Computed values

We ran r²SCAN on C trapped at a vacancy in Hf in P63/mmc (C next to 6 Hf, including the vacancy's formation, C taken from CH4 with release of H2) (remark: not checked against measurements; a site further from the vacancy may bind it more) and found that its solution energy (without zero-point energy) is 1.80 eV and its solution energy (with zero-point energy) is 1.24 eV.
When Ir on Zr's site in ZrN in Fm-3m (rich limits set by the pure elements or spontaneous vacancies, ignoring other compounds) is calculated with PBEsol on r2SCAN geometries (remark: not checked against measurements), the solution energy (Zr-rich, Ir from bulk Ir) is 5.52 eV and the solution energy (N-rich, Ir from bulk Ir) is 2.55 eV.